{"formula": "surface reaction SiH2Cl2_ad → SiH2Cl_ad + Cl_ad on Si-terminated WSi2(112) (tetragonal phase) in the presence of 12.9 coadsorbed O per nm²", "case": "cell cross-section 1.24 nm^2", "xc": "harmonic transition-state theory on r²SCAN+rVV10//rev-vdW-DF2", "remark": "the same calculation in rev-vdW-DF2 missed its lab check on clean surfaces' barriers; the surface itself rearranges; the barrier may be too high, as the path starts above the reactants' lowest state; the layer rearranges into a higher form than its reference, and a lower one may exist; may include a further rebuilding of the surface", "log10 of the forward rate constant in s⁻¹ at 200 °C": -13.6, "log10 of the forward rate constant in s⁻¹ at 300 °C": -9.2, "log10 of the forward rate constant in s⁻¹ at 400 °C": -6.1, "log10 of the reverse reaction rate per site in s⁻¹ at unit coverages and 300 °C": -11.2}
{"formula": "bare AlN (10-10) substrate", "case": "C atom (in C4H10Al; bonded to 3 H and C; C-C 1.55 Å) of reacted AlEt3 (split into C4H10Al (on Al and N) and C2H5 (on Al)), θ = 1.08 nm⁻²", "xc": "PBEsol ΔSCF on r²SCAN+rVV10 geometries", "remark": "not checked against measurements; other products may be lower", "shift in carbon 1s binding energy from that of carbon bonded to 3 H and one C in the gas-phase AlEt3 monomer [eV]": -0.40}
{"formula": "bixbyite Sc2O3", "case": "migration of the Ca_Sc–V_Sc pair, path: the lowest for long-range travel, charge -4", "xc": "r²SCAN", "remark": "the pair may not be bound; a rival form or path lies close; not checked against measurements", "ΔVm (> 0 if the migration barrier rises under compression) [Å3]": 0.7, "strain derivative of the migration barrier for biaxial strain in the (001) plane (tensile positive), minimum over orientations [meV/%]": -86, "dE_m/dε for in-plane biaxial strain, (001) plane (ε > 0 in tension, max. over orientations) [meV/%]": 54, "minimum strain derivative of the migration barrier over orientations, uniaxial stress along [110] (tensile strain positive) [meV/%]": -58, "maximum strain derivative of the migration barrier over orientations, uniaxial stress along [110] (tensile strain positive) [meV/%]": 100}
{"formula": "the reaction cyclo[C(O)CHCHCHCHCH]* → CHCHCHCHCHCO* on Rh(100)", "xc": "optB88-vdW//rev-vdW-DF2", "remark": "the same calculation in rev-vdW-DF2 missed its lab check", "activation energy from the adsorbed reactant [eV]": 1.03}
{"formula": "charge-compensated Zn-doped tetragonal ZrO2 (P42/nmc) with Zn on 3.12% of cation sites and vacancies on 1.56% of O sites", "case": "in-plane cell vectors of the polar phase's (111) plane scaled by +2% biaxial strain, own orientation of lowest energy, one special quasi-random Zr31ZnO63 cell", "xc": "DFT-LDA", "remark": "not checked against measurements; the tetragonal cell is distorted, and is tetragonal only on average", "calculated bandgap energy (counting any defect levels) [eV]": 3.81}
{"formula": "SiO2(101) (α-cristobalite, 4.9 single silanols/nm²)", "case": "band of the O-H stretch of OH bonded to Zr (the 3rd highest in wavenumber of 3 such; one mode per cell) at the reacting site before the step Zr-O-H* + Hf(NMe2)4 → Zr-O-Hf(NMe2)3* + HNMe2 (earlier: ZrCl4 binds at O-H and loses Cl as HCl, then H2O replaces the grafted group's Cl with OH, releasing HCl (three times)), supercell cross-section 1.6 nm²", "xc": "GGA-PBEsol", "remark": "such values missed their lab check in r2SCAN+rVV10", "ν̃_harm [1/cm]": 3705}
{"formula": "amorphous ZrO2", "case": "reaction Zr-O + H2S → Zr-SH + H-O of one molecule with one Zr-O bond, at one 2.01 Å bond picked for a low transition state, with the attacked Zr bonded to 6 O, and the leaving O to 3 Zr at angles of 99° and 151° to the bond, before the molecule comes", "xc": "r²SCAN+rVV10", "remark": "a learned potential made the glass", "q_Bader(attacked Zr) [e]": 2.63, "Bader charge of the leaving oxygen [e]": -1.29}
{"formula": "V_Si defect in the near-interface region of SiO2-on-Si0.75Ge0.25(001) with Si0.75Ge0.25 pseudomorphically strained to Si", "case": "0.9 Å deep in Si0.75Ge0.25 from interface 1, site coordinated by 2 O and 2 Si", "xc": "HSE", "remark": "one site in one model; the defect moves or rebonds away from this site; includes a wider rearrangement of the stack; not converged with the cell's size; this method missed its lab check", "optical (vertical) defect level for charge 0 → -1, referenced to the valence band edge of Si0.75Ge0.25 [eV]": 0.77, "E(q = -1, geometry of q = 0) − E(q = -1, relaxed geometry) [eV]": 0.13, "optical (vertical) defect level for charge -1 → 0, referenced to the valence band edge of Si0.75Ge0.25 [eV]": 0.53, "E(q = 0, geometry of q = -1) − E(q = 0, relaxed geometry) [eV]": 0.12, "configuration coordinate displacement ΔQ for the 0/-1 transition [amu^½ Å]": 2.2}
{"formula": "wurtzite GaN", "sg": "P63mc, no. 186", "case": "Mg-vacancy pair (Mg_Ga–V_Ga), overall spin moment 0 μB when the defect charge is 0, 1 μB when it is -1, metastable arrangement when it is -1", "xc": "HISS + one-dimensional multiphonon theory with HSE06 coupling", "remark": "such values missed their lab check badly, and real capture can be far faster", "direct multiphonon electron capture cross-section at 300 K, charge state 0 [cm²]": 1.1e-16}
{"formula": "extra Ag atom in ordinary-density amorphous SiO2 built by bond switching", "case": "charge state -1, EF at midgap, averaged over the lowest-energy site of each cell", "xc": "PBEsol on r²SCAN geometries", "remark": "not checked against measurements; the glass is a bond-switching model", "solution energy with bulk silver as the reference state [eV]": 4.03, "incorporation energy relative to an isolated Ag atom [eV]": 0.94}
{"formula": "amorphous InGaO_x (In/Ga = 1/2)", "case": "O atom (bonded to 1 In and 2 Ga at 1.86 to 2.10 Å), defect-free, melt-quenched sample 7", "xc": "r²SCAN with semicore states", "remark": "such values missed their lab check; a learned potential made the glass", "¹⁷O QCC (C_Q) [MHz]": 4.61}
{"formula": "alpha-Al2O3", "sg": "R-3c", "case": "C on O's site next to Y on Al's site, charge +3, spin 1/2, about C1 symmetry, nucleus: O with 1 C at 1.40 Å and 3 Al at 1.94 to 2.11 Å, 1.4 Å from the atom with the most spin", "xc": "HSE", "site-projected net spin of p character (PAW sphere) [electrons]": 0.059}